First-principles data

chlorine impurity at the CSL Σ3 (112)[1-10] symmetric tilt boundary in face-centred cubic rhodium (most stable site, one solute atom per 0.71 nm²) was studied in r2SCAN, where its minimum Cl-Rh distance from the solute equals 2.34 angstrom, its Bader partial charge of the Cl impurity atom equals -0.39 e and its Cl solute Voronoi volume equals 15.7 Å^3.